## Ca₂Ga₂O₅ [Pbca, #61], temperature: 300
DFT-PBEsol results
mean lattice thermal conductivity with one isotope of each element at 300 K by the Boltzmann equation in PBEsol: 2.22 W/(m K)
share of the heat-carrying phonons' scattering that is by four-phonon collisions at 300 K by the Boltzmann equation in PBEsol: 13.0 %
free path beyond which half of the heat is carried at 300 K by the Boltzmann equation in PBEsol: 22.5 nm